tetragonal CdGa₂SnAs₄ (I4̄2m, No. 121) by r2SCAN → volumetric mass density 5.47 g/cc, E_compound − E_competing phases 25 meV per atom, cohesive energy (E_coh) 2.99 eV per atom